Al2Ga2TeSeS2 in Cm, monoclinic was studied in PBE0, where its threshold energy for strong absorption (10 per micrometer) equals 3.958 eV, its reflectivity at 589 nm equals 19.53 %, its n at 589 nm equals 2.583, its absorption index k at 589 nm equals 0.000, its n at 193 nm equals 2.986 and its absorption index k at 193 nm equals 2.189.